Simulation summary

Zn$_{5}$MgSe$_{4}$Te$_{2}$ (No. 157) | PET-OMat-S+D3(BJ) (machine-learned potential) | elastic tensor component C$_{44}$ 17.72 GPa | Poisson's ratio (Voigt–Reuss–Hill average) 0.325 | longitudinal sound speed in the polycrystalline material 4.065 km/s | aggregate shear-wave velocity V$_{S}$ 2.070 km/s | Debye temperature Θ$_{D}$ from the average sound velocity 236.0 K